DFT results

- BaGe<sub>2</sub>Sn<sub>3</sub> (#191): SevenNet-0 (machine-learned potential) E<sub>form</sub> -0.26 eV per atom
- ScInAuAl (#47): HSE06 hybrid DFT (remark: doubtful) ⟨v<sub>F</sub>⟩ 8.467 10⁵ m/s
- MgMoO4 (P21/c): HISS frequency of the lowest Γ-point optical mode (negative values denote imaginary frequencies) 15.40 1/cm
- Ba<sub>3</sub>Mg<sub>3</sub>AsP<sub>2</sub>H<sub>3</sub> (#146): DFT (PBEsol) (remark: without LO-TO splitting) maximum zone-center phonon frequency (no LO-TO splitting) 905 1/cm
- CaSnWO<sub>6</sub> (#149): r²SCAN+D3(BJ)-ATM static relative permittivity 17.1
- Li<sub>2</sub>Al (#63): DFT (PBEsol) calculated energy gap 0.00 eV
- TaAu (#129): HSE06 hybrid DFT cell volume per atom 17.6 Å3/atom
- Zn<sub>7</sub>SeS<sub>5</sub>Te (#8): Stillinger-Weber (force field) G<sub>Hill</sub> 32.40 GPa, modulus of elasticity (Hill average) 86.30 GPa, highest Γ-point phonon frequency of the simulation cell 453.6 1/cm, enthalpy of mixing ΔH<sub>mix</sub> from the Imm2 end members Zn<sub>7</sub>Se<sub>6</sub>Te and Zn<sub>7</sub>S<sub>6</sub>Te 3.536 meV atom⁻¹, Voigt-Reuss-Hill Poisson ratio ν<sub>VRH</sub> 0.332, polycrystalline longitudinal elastic wave velocity v<sub>l</sub> 5.340 km/s
- Cu2ZnSnSe2S2 (Pmn21): HSE06 hybrid DFT calculated energy gap 0.89 eV
- Mo<sub>2</sub>W<sub>7</sub> (#164): r2SCAN meta-GGA volumetric mass density 17.21 g/cm³, ⟨d<sub>NN</sub>⟩ 2.735 Å, a 4.481 Å, unit-cell parameter c 8.206 Å, Mo-site bond length averaged over the 14 nearest neighbours 2.923 Å
- In<sub>4</sub>Bi (#164): r²SCAN+SOC E<sub>form</sub> 0.06 eV per atom
- OsRu<sub>3</sub>Se<sub>8</sub> (#148): r2SCAN meta-GGA transverse sound velocity v<sub>t</sub> of the polycrystalline aggregate 3.488 km/s, elastic Debye temperature θ<sub>D</sub> 440.4 K
- Nb5Cu (Cmmm): PET-OMat-S (machine-learned potential) G<sub>Hill</sub> 41.15 GPa, modulus of elasticity (Hill average) 113.9 GPa, Voigt-Reuss-Hill Poisson ratio ν<sub>VRH</sub> 0.384, polycrystalline longitudinal elastic wave velocity v<sub>l</sub> 5.099 km/s, transverse sound velocity v<sub>t</sub> of the polycrystalline aggregate 2.212 km/s, elastic Debye temperature θ<sub>D</sub> 287.2 K
- HfTi2 (P6/mmm): vdW-DF3-opt2 electronic density of states near the Fermi level (within about 0.2 eV) 0.904 states/eV per atom, ⟨v<sub>F</sub>⟩ 2.677 10⁵ m/s
- LaSr<sub>4</sub> (#166): HSE06 hybrid DFT calculated energy gap 0.00 eV
- Sr<sub>2</sub>CaInC (#123): HSE06 hybrid DFT bulk modulus 34 GPa
- HfZr4Au (P4/mmm): r2SCAN meta-GGA electronic density of states near the Fermi level (within about 0.4 eV) 1.058 states/eV per atom, highest Γ-point phonon frequency of the simulation cell 204.8 1/cm
- D1a WNi<sub>4</sub>, +2.4% uniaxial strain along [110], other dimensions held: DFT (PBEsol) frequency of the lowest Γ-point optical mode (negative values denote imaginary frequencies) 171.8 1/cm
- TiIrRhIn (#119): HSE06 hybrid DFT electronic density of states near the Fermi level (within about 0.2 eV) 0.228 states/eV per atom, ⟨v<sub>F</sub>⟩ 7.933 10⁵ m/s
- Cd<sub>4</sub>S<sub>2</sub>SeTe (#160), -0.75% uniaxial strain along [1-100]: Stillinger-Weber (force field) strain energy per atom 0.376 meV atom⁻¹, σ<sub>uniaxial</sub> (tensile > 0) -0.585 GPa
- Ti<sub>3</sub>N (#167): HSE06 hybrid DFT E<sub>form</sub> -1.06 eV per atom
- V<sub>4</sub>C<sub>2</sub>AsSe (#187): HSE12s+SOC calculated energy gap 0.00 eV
- Ag<sub>2</sub>CuSbTe<sub>4</sub> (#121): WC (remark: doubtful: it includes the strain energy of another functional's geometry) E<sub>form</sub> 0.03 eV per atom
- TiAl3-type Pd<sub>3</sub>In (#139), at 2.5 GPa: HSE06 hybrid DFT electronic density of states near the Fermi level (within about 0.2 eV) 0.271 states/eV per atom, ⟨v<sub>F</sub>⟩ 9.410 10⁵ m/s